With LAK on r2SCAN geometries, we obtain for a Ga atom (bonded to 4 O at 1.83 to 1.86 Å) in melt-quenched amorphous InGaZnO$_{4}$ (quench rate 270 K/ps) (defect-free, quenched sample 1) (remark: such values missed their lab check; a learned potential made the glass) a ⁷¹Ga QCC (C_Q) of 15.8 MHz.
Calculations on the CF$_{4}$ adsorbate on Ir(111) with RPBE//rev-vdW-DF2 (remark: the same calculation in rev-vdW-DF2 missed its lab check) yield an adsorption energy, with more negative values meaning stronger binding of 0.09 eV and a formation energy w.r.t. HF(g) + CH$_{4}$(g) + H$_{2}$(g) of 3.06 eV.
With RPBE ΔSCF on r2SCAN+rVV10 geometries, we obtain for an O atom (bonded to H and C, and to 2 Mo of the surface) of intact adsorbed iPrOH on Mo(110) surface with a 1/2 ML (2×1) oxygen overlayer in threefold sites (coverage 0.89 per nm²) (remark: not checked against measurements) a core-level O 1s binding-energy shift (relative to O bonded to H and C in gaseous iPrOH, after adding the adsorbate-free surface's work function) of 0.02 eV.
Calculations on polar orthorhombic ZrO$_{2}$ (space group Pca2₁) ((111) film at 0% biaxial strain) with r2SCAN+rVV10 yield an average volume per cation of 33.89 Å^3, a mean anion polar displacement (fluorite reference) of 0.289 Å and an average biaxial film stress σ$_{f}$ (compressive negative) of 0.0 GPa.
Calculations on Co in an interstitial position in baddeleyite-type hafnium(IV) oxide (net spin 1 μB at charge +2 and 2 μB at charge +1) with HSE06 (remark: a lower electronic state was found; the host also self-traps holes; such energies were too low in their lab check) yield an E$_{em}$ for hole capture at q = +1 (vertical, if radiative) of 1.73 eV and a vertical valence-band-to-defect transition energy, initial charge +2 of 4.37 eV.
With r²SCAN, we obtain for an In atom (neighbours O at 2.06, 2.10, 2.11, 2.13 and 2.20 Å; nearest metal In at 3.13 Å; 5.08 Å from the defect) at an O vacancy (charge +1; the missing O was bonded to 1 In, 1 Ga and 1 Zn; nearest metals Ga at 1.9 Å, Zn at 2.3 Å, In at 2.6 Å, Zn at 3.0 Å and In at 3.5 Å) in non-crystalline In–Ga–Zn oxide with [In]:[Ga]:[Zn] = 4:2:3 (remark: a learned potential made the glass; it may ionize in a larger cell; this form is never the stable one in HSE06) a site-projected s spin magnetisation (PAW sphere) of 0.002 electrons, a spin-up minus spin-down p occupancy of the atom's PAW sphere of 0.001 electrons and a spin-up minus spin-down d occupation in the atom's PAW sphere of 0.000 electrons.
Calculations on the gas-phase dissociative electron attachment e⁻ + LiMe → Li⁻ + CH3 with CCSD(T)//ωB97X-D3(BJ) (remark: not checked against measurements) yield a thermodynamic energy threshold E$_{thr}$ at 0 K of 1.41 eV.
Calculations on As-vacancy-assisted migration of As-site P in gallium monoarsenide (path: the lowest for long-range travel, charge +1) with r²SCAN (remark: a rival form or path lies close; this method missed its lab check) yield a volume of migration, defined as +∂E$_{m}$/∂p of 5.6 Å^3, a dE_m/dε for in-plane biaxial strain, (001) plane (ε > 0 in tension, min. over orientations) of -150 meV/%, a strain derivative of the migration barrier for biaxial strain in the (001) plane (tensile positive), maximum over orientations of 196 meV/%, a (∂E$_{m}$/∂ε)_min over orientations, uniaxial stress along [110], tension positive of -97 meV/% and a highest change in migration barrier per unit tensile strain over all orientations, uniaxial stress along [110] of 121 meV/%.
With DD-RSH-CAM, we obtain for Fe on Al's site in In3AlAs4 (space group P-43m) (an ordered alloy) (remark: this method missed its lab check) a highest thermodynamically stable charge state of 0.00 e and a lowest thermodynamically stable charge state of -1 e.
With PBEsol, we obtain for the band of the Si-O stretch of O bonded to Hf and Si (the higher in wavenumber of 2 such; one mode per cell) at the reacting site after the step O-H* + O-Hf(NEtMe)3* → (O)2Hf(NEtMe)2* + HNEtMe (earlier: Hf(NEtMe)4 binds at O-H and loses NEtMe as HNEtMe) on OH-terminated amorphous SiO$_{2}$ (4.1 OH nm⁻²) (1.5 nm² cell) (remark: such values missed their lab check in r2SCAN+rVV10; one small patch, and a learned potential made the glass; the product may have lower forms) a harm. freq. of 1009 1/cm.
With PBEsol, we obtain for Mo segregated at the Σ3 (112)[1$\bar{1}$0] symmetric tilt grain boundary in fcc Rh (one solute atom per 0.71 nm²) (remark: only its sign in r2SCAN was checked against measurements) a change in Griffith work of interfacial separation per solute atom (Rice-Wang, negative if embrittling), solute at the energetically preferred site on either fracture surface of -0.26 eV.
Calculations on a free-standing (001) film of 2 cation layers cut from polar orthorhombic (Pca21) Hf0.5Zr0.5O2 (polar axis c, Hf and Zr in alternate planes, with 2 H2O taken up on each face per 26 Å² cell) with r2SCAN+rVV10 (remark: not checked against measurements; it may have no barrier to the lower form; only metastable) yield a mean nearest-neighbor cation–anion distance in cation layer 1 from the polarization's positive face of 2.134 Å and a mean nearest-neighbor cation–anion distance in cation layer 2 from the polarization's positive face of 2.198 Å.
Calculations on the reaction Ru(tmm)(CO)3* + O* → Ru(tmm)(CO)2* + CO2* on Ru(0001) precovered with 5.0 O per nm² (1.59 nm² cell, tmm: trimethylenemethane) with harmonic transition-state theory on optB88-vdW//rev-vdW-DF2 (remark: the same calculation in rev-vdW-DF2 missed its lab check on clean surfaces' barriers; may be too fast, as any rise to the separated fragments isn't counted) yield a base-10 logarithm of the per-site forward rate constant in s⁻¹ at 200 °C and unit coverages of -1.5, a base-10 logarithm of the per-site forward rate constant in s⁻¹ at 300 °C and unit coverages of 1.0 and a base-10 logarithm of the per-site forward rate constant in s⁻¹ at 400 °C and unit coverages of 2.7.
With r2SCAN+rVV10, we obtain for a (0001) slab in vacuum with 10 cation layers cleaved from bulk wurtzite GaN (space group P6_3mc) (bare) (remark: not checked against measurements; the relaxation didn't fully converge) a mean cation–N bond length for 3-coordinate N on the negatively polarized surface of 1.87 Å and an average Bader charge of N bonded to 3 cations at the negative polar face of -1.39 e.
Calculations on t-phase Hf$_{0.5}$Zr$_{0.5}$O$_{2}$ (P42/nmc) with 3.12% Ca (cation-site basis) and 1.56% compensating O vacancies (O-site basis) (clamped to the polar phase's (111) plane at -1% biaxial strain, in its own lowest orientation, one quasi-random Zr16Hf15CaO63 cell) with r2SCAN+rVV10 (remark: the tetragonal cell is distorted, and is tetragonal only on average) yield an average volume per cation of 33.47 Å^3 and an average biaxial film stress σ$_{f}$ (compressive negative) of -0.6 GPa.
Calculations on gaseous PCl3 (name: phosphorus trichloride) with binary-encounter-Bethe (BEB) theory on Hartree-Fock orbitals with an ωB97M-V threshold (remark: not checked against measurements) yield a total ionisation cross section σ$_{ion}$ for 100 eV electrons of 11.5 Å², a total ionisation cross section σ$_{ion}$ for 200 eV electrons of 8.85 Å², a total ionisation cross section σ$_{ion}$ for 500 eV electrons of 5.06 Å² and a total ionisation cross section σ$_{ion}$ for 1000 eV electrons of 3.03 Å².
Calculations on a Cl atom (in Cl3Ti; bonded to Ti, and to Ti of the surface; one of 3 alike) of reacted TiCl4 (split into Cl3Ti (on Si and Ti) and Cl (on Ti)) on TiSi$_{2}$(001) (Strukturbericht C54, clean surface) (coverage 0.64 per nm²) with RPBE ΔSCF on r2SCAN+rVV10 geometries (remark: not checked against measurements; the thin slab distorts; the surface is metastable, as it has a lower form; other products may be lower) yield a Cl 2p3/2 BE shift (after adding the work function of the surface without adsorbates, reference: Cl attached to Ti in TiCl$_{4}$ vapor) of -2.99 eV.
With PBEsol on HSE06 geometries, we obtain for an N vacancy (charge +1; 1.5 Å into the Al0.25Ga0.75N from the interface at the Ga face (0001) of Al0.25Ga0.75N; nearest its centre are O at 0.1 Å, Al at 1.9 Å and Ga at 2.0 Å) in a stack of Al2O3 on Al0.25Ga0.75N(0001) (remark: atoms' shifts narrowly missed their lab check; one small model of the interface; the glass has partly ordered; includes a wider rearrangement of the stack; atoms move off their sites) a defect-induced N 1s core-level binding-energy shift without final-state effects, for an individual atom 3.3 Å from the defect centre of -0.11 eV and a defect-induced Ga 2p core-level binding-energy shift without final-state effects, for an individual atom 3.7 Å from the defect centre of 0.11 eV.
With ωB97M-V/SMD//B3LYP-D4, we obtain for the aqueous cleavage of the Si-N bond of Si(NH2)2F-NHSiH3 (a cluster model of silicon nitride) by NH2OH (by its O) (3 further explicit waters, etchant at 1 mol/L, associative path) (remark: this method missed its lab check; in ωB97M-V/SMD it lies below a neighboring minimum, so is no barrier from that side) a ΔG(separated reactants → H-transfer TS3) at 25 °C of 29.6 kJ mol⁻¹, a G$_{rel}$ of the 4th TS (H transfer, 25 °C, zero at separated reactants) of 6.1 kJ mol⁻¹, a Gibbs energy of the sixth transition state relative to the separated reactants (H transfer, 25 °C) of 12.1 kJ/mol and a Gibbs energy of the seventh transition state relative to the separated reactants (H transfer, 25 °C) of 14.3 kJ/mol.
With a mean-field microkinetic model on optB88-vdW//rev-vdW-DF2 (worse than guessing on published processes), we obtain for an AB-type thermal ALD process for CoSi$_{2}$ (A = Co(Me-amd)2, B = Si$_{2}$H$_{6}$) on CoSi$_{2}$(111) with Si termination (doses: 10 Pa for 2 s then 100 Pa for 10 s, with 5 s purges, Me-amd: N,N'-dimethylacetamidinate) (remark: this model missed its lab check; growth from the precursor alone may be false; the precursor already loosens a ligand as it lands; the model has no sink for the precursor's carbon, so any that stays limits growth; no sign that the precursor is stable; a dose's limit may be the assumed depth at some temperatures) an upper bound of the ALD temperature window, 50–400 °C scan of 325 °C.
With r²SCAN, we obtain for substitutional Mg on the Si site neighboring substitutional P on the Si site in beta-trisilicon tetranitride (charge 0, C1 symmetry, local vibrational mode: the only one, mainly a stretch of N-P) a harm. freq. of 1214 1/cm and a harmonic vibrational frequency with one ¹⁴N atom 1.57 Å from the defect's P replaced by ¹⁵N of 1187 1/cm.
With r2SCAN + Boltzmann transport with a constant mean free path, we obtain for dinickel germanide (space group P6$_{3}$/mmc) (r2SCAN structure) (remark: this method missed its lab check; the lattice has imaginary phonons at 295 K in one or more functionals) an apparent charge-carrier density from the modulus of the mean Hall constant at 295 K of 9.18 ×10²² cm⁻³ and a carrier Hall mobility normalised to a mean free path of 1 nm at 295 K of 0.807 cm² V⁻¹ s⁻¹.
Calculations on F-exchanged Si(110):H (one H per top Si atom) with 7.2 H per nm² converted to F (1.25 nm² cell) with r2SCAN+rVV10 yield a number of broken back bonds per cell of 0.0.
Calculations on the gas-phase dissociative ionization e⁻ + HfCl3(OH) → HfCl2(OH)⁺ + Cl + 2 e⁻ with B2GP-PLYP-D3(BJ)//ωB97X-D3(BJ) (remark: not checked against measurements) yield a thermodynamic energy threshold E$_{thr}$ at 0 K of 12.63 eV.